{"formula": "hexagonal CaZrO2", "sg": "P6_3/mmc", "xc": "r²SCANh", "magnetization M [Bohr magnetons per atom]": 0.00}
{"formula": "monoclinic AgTaO2(TeO3)", "sg": "C2/m", "xc": "r²SCAN", "magnetization M [Bohr magnetons per atom]": 0.00}
{"formula": "trigonal cesium tellurite", "sg": "P-3", "xc": "GGA-PBE", "magnetization M [Bohr magnetons per atom]": 0.00}
{"formula": "orthorhombic CeCo2AsN", "sg": "Cmcm", "xc": "r²SCAN", "magnetization M [Bohr magnetons per atom]": 0.00}